According to r2SCAN+rVV10, the reaction O-H* + Si(OH)(OtBu)3 → O-Si(OH)(OtBu)2* + tBuOH (Si(OH)(OtBu)3 = tris(tert-butoxy)(hydroxy)silane) on amorphous SiO2 film surface with an areal OH density of 4.1/nm² (1.45 nm² cell) (remark: this method missed its lab check on barriers; one patch of a glass that a learned potential made; the slab has a lower form) has an activation barrier (from the adsorbed state) of 1.35 eV and a transition-state energy (relative to the separated reactants) of -0.19 eV. At the r2SCAN+rVV10 level, the etch step F2(g) → F (on a further Si and a further Si) + F (on a further Si), with the surface's Si-Si and Si-Si parted (the first reaction of F2 near the Si-O back bond of (*O)(*Si)(*SiH)SiH; O inserted in one of its back bonds) on Si(100)-(2×1):H with one H per dimer atom (1.18 nm² cell) (remark: this method missed its lab check on barriers; another bond may react more easily; no saddle was found) shows an activation barrier (from the start of the path) of 0.00 eV.